First-principles data

r²SCAN gives magnesium gallium aluminum oxide (MgGaAlO₄) (Imma, #74) a lattice thermal conductivity along a at 300 K by the Boltzmann equation in r2SCAN of 27.56 W/(m K), a lattice thermal conductivity along b at 300 K by the Boltzmann equation in r2SCAN of 23.10 W/(m K), a lattice thermal conductivity along c at 300 K by the Boltzmann equation in r2SCAN of 22.99 W/(m K), a free path beyond which half of the heat is carried at 300 K by the Boltzmann equation in r2SCAN of 150.5 nm, a mean lattice thermal conductivity with one isotope of each element at 300 K by the Boltzmann equation in r2SCAN of 24.92 W/(m K) and a share of the heat-carrying phonons' scattering that is by four-phonon collisions at 300 K by the Boltzmann equation in r2SCAN of 2.0 %.
r2SCAN+U predicts that yttrium molybdenum oxide (YMoO₃) (Pnma, #62) has a formation energy of -3.0 eV/atom.